First-principles data

DFT-PBEsol predicts that CaPbB₄C₄ (I422) (remark: doubtful: the cell and its end members may not have kept one structure) has an energy of mixing from CaB2C2 and PbB2C2 in the I4/mcm structure of 24.25 meV/atom.